{"formula": "MoIr₃Al₂(110)", "sg": "P4/mmm", "case": "4.1 Å slab", "xc": "DFT (PBEsol)", "surface energy [J/m²]": 2.79}
{"formula": "Ir2RhNiAl4", "sg": "P4mm", "case": "neutral Ir-on-Ni antisite, 32-atom cell, from the pure elements", "xc": "DFT (r2SCAN)", "formation energy [eV]": -0.69}
{"formula": "Ag₃Cu", "sg": "P4/nmm", "case": "neutral Ag vacancy (V_Ag) (site 2 of 3), 32-atom host supercell, Cu-rich regime", "xc": "PET-OMat-S (machine-learned potential)", "formation energy [eV]": 0.71}
{"formula": "La₂RhAl₄Ge₂(100)", "sg": "I4/mmm", "case": "6.4 Å slab", "xc": "DFT (PBEsol)", "density of states within about 0.2 eV of the Fermi level [states/eV per atom]": 0.560}